First-principles data

With r2SCAN, we obtain for Na2Ca3Ta2O9 (R32) a Ta 5d electron count per atom (filled states) of 2.4, a mean energy of the filled tantalum 5d states measured from the valence band edge of -3.15 eV, an O 2p electron count per atom (filled states) of 5.1 and a mean energy of the filled oxygen 2p states measured from the valence band edge of -1.74 eV. Calculations on ScNi2Sn3 (I4/mmm) with r2SCAN yield a volume of 19.9 Å³/atom. Calculations on hexagonal Ni$_{3}$Pd$_{3}$Ge$_{2}$Si (P$\bar{6}$2m) with r2SCAN yield a second-order elastic constant C$_{11}$ of 258 GPa, a second-order elastic constant C$_{12}$ of 142 GPa, a second-order elastic constant C$_{13}$ of 164 GPa, a second-order elastic constant C$_{33}$ of 222 GPa and a second-order elastic constant C$_{44}$ of 93.8 GPa. With r2SCAN, we obtain for cubic Ga$_{3}$Bi (Pm$\bar{3}$m) a Ga 4s partial density of states at the Fermi level per eV per Ga atom of 0.15, a Ga 4p partial density of states at the Fermi level per eV per Ga atom of 0.22, a Bi 6s partial density of states at the Fermi level per eV per Bi atom of 0.033 and a Bi 6p partial density of states at the Fermi level per eV per Bi atom of 0.57. Calculations on monoclinic Hf$_{6}$CN$_{5}$ (C2/m) with r2SCAN yield a Hf 5d partial density of states at the Fermi level per eV per Hf atom of 0.39, a C 2p partial density of states at the Fermi level per eV per C atom of 0.072 and a N 2p partial density of states at the Fermi level per eV per N atom of 0.088. Calculations on hexagonal Ti$_{5}$Sn$_{3}$N (P6$_{3}$/mcm) with r2SCAN yield a N(E$_{F}$) with SOC of 0.70 per eV per atom. With r2SCAN, we obtain for monoclinic Y$_{2}$ScZrAs$_{4}$ (P2/m) an Im ε$_{inter}$ at ħω = 0.5 eV of 1.9, an Im ε$_{inter}$ at ħω = 0.75 eV of 3.6, an Im ε$_{inter}$ at ħω = 1 eV of 4.8, an Im ε$_{inter}$ at ħω = 1.25 eV of 6.5, an Im ε$_{inter}$ at ħω = 1.5 eV of 7.5 and an Im ε$_{inter}$ at ħω = 2 eV of 9.9. Calculations on hexagonal NiPdSi (P$\bar{6}$2m) with r2SCAN yield a theoretical energy band gap of 0.00 eV. Calculations on triclinic MgZnGa$_{4}$ (P$\bar{1}$) with r2SCAN yield a ΔH$_{f}$ of 0.00 eV per atom. With r²SCAN+U, we obtain for Na2Ni2PtO6 (C2/m) a mean atoms-in-molecules (AIM) basin volume for Na of 8.0 Å^3, a mean atoms-in-molecules (AIM) basin volume for Ni of 7.9 Å^3, a mean atoms-in-molecules (AIM) basin volume for Pt of 12.8 Å^3 and a mean atoms-in-molecules (AIM) basin volume for O of 13.1 Å^3. Calculations on La3YGe2C (Immm) with r2SCAN yield a reflectance at 450 nm of 41 %, a reflectance at 550 nm of 40 %, a reflectance at 633 nm of 42 % and a reflectance at 650 nm of 42 %. Calculations on orthorhombic VMoRhIr (Pmmm) with r2SCAN yield a bulk resistivity times mean free path along the axis where the product is largest of 6.53 ×10⁻¹⁶ Ω m². Calculations on orthorhombic NbBr$_{2}$F$_{2}$ (Immm) with r²SCAN+rVV10 yield a volume of 21.3 Å³/atom. With r2SCAN, we obtain for orthorhombic Zr$_{6}$In$_{5}$Al (Immm) a ΔH$_{f}$ of -0.44 eV per atom. Calculations on monoclinic Sm$_{2}$Mo$_{2}$C$_{3}$ (C2/m) with r2SCAN yield a volume-normalized absorption cross section of a small nanosphere in water (400–700 nm) of 14 μm²/μm³ and a volume-normalized absorption cross section of a small nanosphere in water (700–1350 nm) of 6.8 μm²/μm³. With r2SCAN, we obtain for monoclinic Li$_{2}$ReH$_{9}$ (Cm) an n-type DOS effective mass of 4.5 m₀, a CB effective density of states at 300 K of 2.4e+20 per cm³, an energy of the next conduction band above the lowest one of 0.32 eV, a hole effective mass of 6.1 m₀, a m$_{dh}$* of 8.0 m₀ and an effective density of states at the valence band edge at 300 K of 5.7e+20 per cm³. With r²SCAN+U, we obtain for K3U4O12 (R-3m) an energy above hull (E$_{hull}$) of 23 meV per atom and a crystal density of 6.72 g/cm^3. With r2SCAN, we obtain for cubic Rh$_{3}$ZnC (Pm$\bar{3}$m) a Rh–C nearest-neighbor distance of 2.00 Å and a Rh–Zn nearest-neighbor distance of 2.83 Å. Calculations on AuGaAl (P4/nmm) with r2SCAN yield a perceptual lightness L* of 75, a color coordinate a* of 10, a yellowness (b*) of -7 and a metric chroma C*$_{ab}$ of 12. Calculations on CrSbI6 (C2) with r²SCAN+U+rVV10 yield a Sb NQCC (absolute value) of 7.06 MHz and a position of the highest-frequency peak in the antimony NQR spectrum of 1.95 MHz. Calculations on triclinic NH$_{4}$Fe(SO$_{4}$)$_{2}$·2H$_{2}$O (P1) with r²SCAN+U+rVV10 yield a volume of 9.4 Å³/atom. With r2SCAN, we obtain for cubic AgAuBi (F$\bar{4}$3m) a plasma frequency ω$_{p}$ of 5.94 eV, an RMS Fermi velocity of 10.0 ×10⁵ m/s and an electrical resistivity times electron MFP of 14.2 ×10⁻¹⁶ Ω m². With r2SCAN, we obtain for La2Ni3ZnSn4 (P-4m2) a density of states at the Fermi energy of 0.46 per eV per atom. Calculations on rhombohedral K$_{8}$Na$_{3}$Tl$_{13}$ (R$\bar{3}$m) with r2SCAN yield a density of states at the Fermi energy of 0.20 per eV per atom.